Computed values

We ran PBEsol on In5AlAs2Sb4 in P3m1 (remark: without LO-TO splitting) and found that its maximum zone-center phonon frequency (no LO-TO splitting) is 334 cm^-1. We ran PBEsol on IrPtGeSi in Pmn21 (remark: without LO-TO splitting) and found that its maximum zone-center phonon frequency (no LO-TO splitting) is 401 cm^-1. We ran MACE-MPA-0 (machine-learned potential) on Ti4NO in P2/m (remark: without LO-TO splitting) and found that its maximum zone-center phonon frequency (no LO-TO splitting) is 458 cm^-1. When Pd4ZnCuAl2 in Cmmm is calculated with PBEsol (remark: without LO-TO splitting), the maximum zone-center phonon frequency (no LO-TO splitting) is 297 cm^-1. When Ba2SrS3 in P-3m1 is calculated with r²SCAN (remark: without LO-TO splitting), the maximum zone-center phonon frequency (no LO-TO splitting) is 249 cm^-1. When SrMgIn2Al in I-4m2 is calculated with PBEsol (remark: without LO-TO splitting), the maximum zone-center phonon frequency (no LO-TO splitting) is 235 cm^-1. We ran r²SCAN on Ag2HgGeS4 in I-4 (remark: without LO-TO splitting) and found that its maximum zone-center phonon frequency (no LO-TO splitting) is 361 cm^-1. When NbRh5 in Cmmm (+1.2% (001) biaxial strain) is calculated with r²SCAN (remark: without LO-TO splitting), the maximum zone-center phonon frequency (no LO-TO splitting) is 242 cm^-1. We ran r²SCAN on CaCo2Ge2 in I4/mmm (fixed BaCo2Ge2 cell) (remark: without LO-TO splitting) and found that its maximum zone-center phonon frequency (no LO-TO splitting) is 277 cm^-1. When TiV2Ga3 in Cmmm (-1.2% [010] uniaxial strain) is calculated with PET-OMAD-S (machine-learned potential) (remark: without LO-TO splitting), the maximum zone-center phonon frequency (no LO-TO splitting) is 304 cm^-1. When chalcopyrite copper aluminium diselenide in I-42d (biaxially strained by +2% in the (100) plane, cell otherwise fixed) is calculated with PBEsol (remark: without LO-TO splitting), the maximum zone-center phonon frequency (no LO-TO splitting) is 344 cm^-1. When Sn6Si3Ge in R3m (at 6 GPa) is calculated with PBEsol (remark: without LO-TO splitting), the maximum zone-center phonon frequency (no LO-TO splitting) is 393 cm^-1.